DFT results

r²SCAN with the gap of HSE06, with independent particles run on orthorhombic HfNb2ON4 [Cmc21, No. 36] finished: film extinction coefficient at 248 nm = 1.69, refractive index n of the film at 248 nm = 2.74
r²SCAN, with independent particles run on tetragonal BaOsIrB2 [I-4m2, No. 119] finished: film extinction coefficient at 248 nm = 1.63, refractive index n of the film at 248 nm = 2.66
r²SCAN+rVV10, with independent particles run on rhombohedral Bi8Te9 [R-3m, No. 166] finished: film extinction coefficient at 248 nm = 1.85, refractive index n of the film at 248 nm = 0.60
r²SCAN, with independent particles run on Hf2Al4C5 [R-3m] finished: film extinction coefficient at 248 nm = 1.39, refractive index n of the film at 248 nm = 3.06
r²SCAN, with independent particles run on LaNiP [P63/mmc] finished: film extinction coefficient at 248 nm = 1.50, refractive index n of the film at 248 nm = 2.30
r²SCAN with the gap of HSE06, with independent particles run on tetragonal BaPbTi2O6 [I4mm, No. 107] finished: film extinction coefficient at 248 nm = 0.49, refractive index n of the film at 248 nm = 3.20
r²SCAN+U with the gap of HSE06, with independent particles run on trigonal Ni3PdPt2O9 [P-3, No. 147] finished: film extinction coefficient at 248 nm = 1.44, refractive index n of the film at 248 nm = 2.83
r²SCAN with the gap of HSE06, with independent particles run on BaSr2SbN [P63/mmc] finished: film extinction coefficient at 248 nm = 2.24, refractive index n of the film at 248 nm = 1.99
r²SCAN+rVV10 with the gap of HSE06, with independent particles run on RbKZn3Te4 [Ima2] finished: film extinction coefficient at 248 nm = 1.77, refractive index n of the film at 248 nm = 2.98
r²SCAN, with independent particles run on PbLaBi3Nb2O11Te [C2/m] finished: film extinction coefficient at 248 nm = 1.45, refractive index n of the film at 248 nm = 2.57
r²SCAN, with independent particles run on rhombohedral LiSc3Se4 [R-3m, No. 166] finished: film extinction coefficient at 248 nm = 1.55, refractive index n of the film at 248 nm = 2.56
r²SCAN with the gap of HSE06, with independent particles run on hexagonal AuSiP [P63mc, No. 186] finished: film extinction coefficient at 248 nm = 2.94, refractive index n of the film at 248 nm = 3.29